Si dangling bond back-bonded to one Ge, one O and one Si near the interface of HfO2/SiO2 on Si0.5Ge0.5(001) pseudomorphically strained to Si, 0.7 Å into the Si0.5Ge0.5 from interface 1, the upper (001) face of Si0.5Ge0.5 against SiO2, total charge 0, reaction: Si• + HF → Si-F + H | r2SCAN+rVV10 (remark: one path at one site in one model; the released atom ends up bonded, not free; not checked against measurements) | energy barrier from the initial state to the transition state 0.98 eV | back-reaction barrier, E_b,rev 1.70 eV | reaction energy, ΔE -0.72 eV
polar Pca2₁ Hf0.5Zr0.5O2 containing Ga on 6.25% of cation sites together with compensating O-site vacancies on 1.56% of O sites, polar-phase (111) in-plane lattice, ε_∥ = -1%, this phase in its lowest-energy epitaxial orientation, single quasirandom Hf15Zr15Ga2O63 supercell | GGA-PBEsol (remark: not checked against measurements) | shortest lattice parameter of the pseudocubic cell 5.012 Å | intermediate pseudocubic lattice parameter 5.034 Å | longest pseudocubic axis 5.212 Å
electron-impact production of Cl⁺ from gaseous WCl with neutral W and 2 free electrons in the final state | PBE0-D3(BJ)//ωB97X-D3(BJ) (remark: not checked against measurements; a ground state's spin is unsure) | thermochemical onset at 0 K 17.16 eV
nitrogen loss from adsorbed CH3N (CH3N* → CH3* + N*) on the Hf/N-terminated HfN(100) slab | RPBE//rev-vdW-DF2 (remark: not checked against measurements; the program warned about an electronic state) | ΔE_rxn (species adsorbed separately) 0.62 eV
YIr4B4 in P42/n, r2SCAN structure | r2SCAN + Boltzmann transport with a constant mean free path (remark: not checked against measurements) | Δρ_⊥/ρ_0 (orbital, averaged over three axes, Bλ = 100 T·nm) 2.5 % | Δρ_⊥/ρ_0 (orbital, averaged over three axes, Bλ = 1000 T·nm) 59 % | relative resistivity change from orbital motion in a longitudinal magnetic field, averaged over three axes at Bℓ = 100 T nm 1.1 % | relative resistivity change from orbital motion in a longitudinal magnetic field, averaged over three axes at Bℓ = 1000 T nm 29 %
O solute at the (10-11)[1-210] STGB in hcp Ru, interstitial, 2.53 solute atoms/nm² | r2SCAN + Landauer transport (remark: this method missed its lab check on pure metals' clean boundaries; may not be converged) | increase in resistance-area product over the clean boundary 0.229 fΩ m² | specific resistance (resistance × area) 0.514 fΩ m² | average electron reflection coefficient 45.5 % | area-normalised Landauer conductance, G/A 0.8857 ×10¹⁵ S/m²
OH-terminated amorphous Al2O3 (7.2 OH nm⁻²), reaction [C4H12NSi]* + Mo(MeCp)(CO)2(NO) → [C4H12NSi]Mo(MeCp)(CO)(NO)* + CO (Mo(MeCp)(CO)2(NO) = dicarbonyl(methylcyclopentadienyl)(nitrosyl)molybdenum) at a full inhibitor layer of bis(dimethylamino)dimethylsilane (bound by SiMe2(NMe2)2 + H* → SiC4H12N* + C2H7N; 1.8 per nm²), less one molecule per cell,, 10 Pa gas pressure, 1.11 nm² cell | transition-state theory on optB88-vdW//r2SCAN+rVV10 (remark: not checked against measurements; an unconfirmed saddle; one patch of a glass that a learned potential made; the slab has a lower form; with estimated vibrations) | log10 of the rate constant from the adsorbed state in s⁻¹ at 250 °C -7.3
the reaction Mo((CH3)3CN)2(N(CH3)2)(NH)* → Mo((CH3)3CN)2(NH)* + N(CH3)2* on Mo/N-terminated β-Mo2N(001) | RPBE//rev-vdW-DF2 (remark: the program warned about an electronic state) | transition-state energy relative to the adsorbed reactant 0.73 eV
bare Ru(0001) as against amorphous SiO2 with 4.1 × 10¹⁴ OH/cm², initial uptake of tricarbonyl(trimethylenemethane)ruthenium after the inhibitor acetic acid (100 Pa; a layer with a one-molecule gap in each cell wherever it stays), under 10 Pa of precursor | transition-state theory on r2SCAN+rVV10 (no better than guessing on published processes) (remark: this method missed its lab check on sticking probabilities; first steps on ideal surfaces, not a film's selectivity; one patch of a glass that a learned potential made; the limits are for a further step that takes 1 s or no time; the reference surface relaxed to a lower form; the slab has a lower form; this approach missed its lab check on selectivity; uptake on Ru(0001) is rough) | lower bound on log10 of the ratio of uptake rates, Ru(0001) to SiO2, at 250 °C -6.5 | upper estimate of log10 of the uptake rate on Ru(0001) relative to SiO2 at 250 °C -4.2
gaseous InMeBr2⁻, doublet, anion of: dibromo(methyl)indium | ωB97X-D3(BJ) | zero-point energy 0.986 eV | min. harmonic vib. freq. 56 1/cm | highest harmonic frequency ω_max 3150 1/cm
reaction Al(CH3CH(CH2)CH3)3(g) + Ru(EtCp)2(g) → RuAl(s) + 2 cyclo[C(CHCH3)CHCHCHCH](g) + 3/2 CH3CH(CH3)CH3(g) + 3/2 CH3C(CH2)CH3(g) + H2(g) | ωB97M(2) with measured sublimation enthalpies and rev-vdW-DF2's formation energy of the solid (remark: the same calculation in ωB97M-V missed its lab check) | reaction enthalpy at 298 K 2.11 eV
anatase TiO2 supercell of 8 formula units with 2 Ti replaced by Al and 1 O vacancy, (001) film, biaxial strain ε = -2%, minimum-energy configuration among those sampled, P1 | LDA (remark: not checked against measurements; the anatase cell is partly reconstructed; functionals give different forms of the anatase cell) | strain energy E_strain relative to the zero-stress cell -20.3 meV per formula unit | average in-plane normal stress (positive in tension) -0.7 GPa
gas-phase reaction HCl + Si(NH2)4 → NH3 + SiCl(NH2)3, second reactant: a molecular model of an amino group; surface modeled: silicon nitride | r2SCAN-D4//ωB97X-D3(BJ) (remark: not checked against measurements) | ΔH_TS (298 K, singlet, step 2 of 2, vs. separated reactants) -20.6 kJ mol⁻¹
formation of [Ti(C2O4)(OH)2(H2O)2] from [Ti(OH)4(H2O)2] and C2H2O4 in aqueous solution with release of 2 H2O, ligand, in any protonation state: oxalate | ωB97M-V/SMD//B3LYP-D4 with 12 explicit outer waters plus a DLPNO-CCSD(T) correction found without them (remark: not checked against measurements, and ωB97M-V/SMD's mean absolute error on binding constants is 1.8 log units) | log K at 25 °C 14.3
amorphous phase of In-Ga-Zn-O with 10:1:1 cation stoichiometry, H atom (neighbours In at 1.76 Å (which has 4 O), In at 2.13 Å (5 O); nearest O at 2.84 and 2.86 Å) at interstitial H (charge -1; as H on metal; nearest metals In at 1.8 Å, In at 2.1 Å, Ga at 2.9 Å, In at 3.6 Å and In at 3.7 Å) | LAK on r2SCAN geometries (remark: such values missed their lab check, which had only other elements; a learned potential made the glass; usually not the lowest form at this charge) | C_Q (e²qQ/h) of ²H 0.058 MHz | η (EFG) 0.35
Ga1 N1, substitutional Sb on the N site (SbN), charge +1, spin 1/2, about C1 symmetry, nucleus: Sb with 4 Ga at 2.40 to 2.48 Å, part of the defect and with the most spin | DD-PBE0 on HSE06 geometries (remark: the isotropic part lacks core polarization) | ¹²¹Sb Fermi contact hyperfine constant -156 MHz | anisotropic ¹²¹Sb hyperfine constant b (A∥ = a + 2b) 393 MHz
CHC on NiSi(111) with mixed Ni/Si termination, surface cell area 1.16 nm² | optB88-vdW//rev-vdW-DF2 (remark: not checked against measurements) | adlayer formation energy per adsorbate at 0.9/nm², with gaseous CH4 and H2 as reference states 3.02 eV
Al(CH3CH(CH2)CH3)2(CH2CHCH2) adsorbed on Al/Ni-terminated NiAl(110) | RPBE//rev-vdW-DF2 (remark: the same calculation in rev-vdW-DF2 missed its lab check; some starts fell apart, so it may be short-lived) | adsorbate binding energy (negative = attractive) 0.26 eV | formation energy, ΔE_form, using solid Al, CH4 gas and H2 gas as references 10.40 eV
wurtzite BeO, substitutional Zn on the Be site (ZnBe), charge state 0, defect concentration 1×10²⁰ cm⁻³, orientational average | PBEsol (partly with r2SCAN force constants) + T-matrix and Boltzmann transport (remark: the same calculation in r2SCAN missed its lab check) | lattice thermal conductivity at 300 K with defect scattering from the mass difference only 194 W/m-K | phonon thermal conductivity at 300 K with defect-induced force-constant changes but no mass difference 242 W/m-K
Zn substituting for one Mo atom at a depth of 1.4 Å in Mo(100) | r2SCAN+rVV10 on rescaled rev-vdW-DF2 geometries (remark: the same calculation in rev-vdW-DF2 missed its lab check on pure metals) | Zn_Mo defect formation energy with chemical potentials from solid Zn and solid Mo 0.99 eV | energy change on moving the impurity to this site from an equivalent site 4.6 Å below the surface 0.11 eV
Σ9 (221)[1-10] symmetric tilt grain boundary in L12 Al3Sc | r²SCAN (remark: not checked against measurements) | grain boundary energy per unit area 0.931 J m⁻² | V_xs/A 0.35 Å
clean InP(001) with the (2×4) mixed-dimer reconstruction, reaction Ga(C2H5)3(g) → Ga(C2H5)2* + C2H5* (dissociative adsorption; Ga(C2H5)2 goes to the P atom and C2H5 to the In atom) at the two atoms of one dimer (bare In and bare P), 2.77 nm² surface cell | rev-vdW-DF2//r2SCAN+rVV10 (remark: not checked against measurements) | adsorption energy before reaction (negative if bound) -0.92 eV | ΔE_rxn from the separated reactants to the product -1.21 eV
CH3CH(CH2)CH3 ligand loss from Al(CH3CH(CH2)CH3)Br2* to give AlBr2* and CH3CH(CH2)CH3* on aluminum-terminated γ-TiAl(110) | optB88-vdW//rev-vdW-DF2 (remark: the same calculation in rev-vdW-DF2 missed its lab check; the saddle has no imaginary mode on a rigid slab) | transition-state energy relative to the adsorbed reactant 0.36 eV | transition-state level on the energy profile, with the gas-phase reactant as zero -1.63 eV
N-terminated rock-salt TiN(111) / C11b MoSi2(110) junction, listed bottom to top, common cell with 7:3 surface unit cells, peak strain 0.6%, successive crystals' close-packed directions rotated 19° | GGA-PBEsol (remark: the same calculation in r2SCAN missed its lab check; an idealized interface) | work of adhesion (W_adh) between the lower TiN slab and the upper MoSi2 slab 3.15 J m⁻²
gaseous YH(OEt), name: ethoxohydridoyttrium | ωB97M-V//ωB97X-D3(BJ) (remark: not checked against measurements) | IP_ad 5.62 eV
fluorinated monoclinic ZrO2(-111), with 18.0 F per nm², reaction Zr* + 4 F* + 2 SiCl4(g) → Zr vacancy + ZrF2Cl2(g) + 2 SiFCl3(g) at a top Zr atom (originally bonded to already come out onto the surface, 6.4 Å from its site, and has 6 F), in a rebuilt form of the surface, 1.33 nm² cell | HSE06-D3(BJ)//r2SCAN+rVV10 (remark: r2SCAN+rVV10 missed its lab check on which materials etch; the surface has many rebuilt forms, and lower ones may exist; the surface is metastable, as it has a lower form) | overall reaction energy, normalised to the number of atoms removed 1.88 eV
dissociation of adsorbed cyclo[CH(SiH)CHCHCHCH] into adsorbed Cp and SiH on Si-terminated PtSi(011) (lattice parameters b < a < c) | rev-vdW-DF2 (remark: this method missed its lab check) | transition-state energy relative to the adsorbed reactant 0.79 eV
the aqueous cleavage of the Si-O bond of Si(OH)3-OH by F⁻ with NH4⁺, 3 further explicit waters, etchant at 1 mol/L, its parts already together, associative path | ωB97M-V/SMD//B3LYP-D4 (remark: this method missed its lab check) | electronic energy of the reactant complex relative to the isolated reactants -58.8 kJ mol⁻¹ | ΔE‡_el (separated reactants → TS1, Si-F bond formation) -25.9 kJ mol⁻¹ | electronic energy change on forming the intermediate adduct from the isolated reactants -50.4 kJ mol⁻¹ | ΔE(TS2, Si–O cleavage + H transfer) vs. separated reactants -7.1 kJ mol⁻¹ | electronic energy of the post-reactive complex measured from the reactants at infinite separation -41.3 kJ mol⁻¹
TiN(111) covered by 2/3 ML O + 1/3 ML OH, both on the N sites that continue the bulk lattice, surface O atom (bonded to 3 Ti; 0.1 Å below the adsorbate-free surface's top heavy atom) beside intact adsorbed MoCl5, surface coverage 1.08 nm⁻² | RPBE ΔSCF on r2SCAN+rVV10 geometries (remark: its lab check passed, but had no case like this; an idealized termination; may be in another magnetic state; a bond of the surface opens) | O 1s core-level binding energy (CLBE, Fermi-level reference, aligned to one measured peak) 529.61 eV
β-phase Si3N4 (0001) surface with areal densities of 6.0 NH2/nm² and 6.0 NH/nm², band of the C-H stretch of CH bonded to two C and Hf (8 modes per cell) at the reacting site after the step N-H* + Hf(MeCp)2Me(OMe) → N-Hf(MeCp)2(OMe)* + CH4, cell area 1.5 nm² | r2SCAN+rVV10 (remark: the product may have lower forms) | average length of the bonds undergoing the stretching vibration 1.081 Å | longitudinal Cartesian force constant between the bonded atoms 33.4 eV/Å²
the reaction CH3NC(CH3)(O)NCH3* → CH3NC(CH3)O* + CH3N* on Ni(111) | rev-vdW-DF2 | transition-state C–N bond length for the bond being broken 1.99 Å | abs(ν_imag) at the TS, rigid slab 414 1/cm | total net Bader charge of the adsorbed species in the TS geometry -1.05 e | ZPVE correction to the forward barrier height -0.06 eV
polar Pca2₁ HfO2 containing Mg on 3.12% of cation sites together with compensating O-site vacancies on 1.56% of O sites, (111) epitaxial film, +1% biaxial strain, alloy modeled by one Hf31MgO63 SQS | r2SCAN+rVV10 | mean Born dynamical charge of Mg 2.26 e | mean Born dynamical charge of Hf 5.16 e | mean Born dynamical charge of O -2.58 e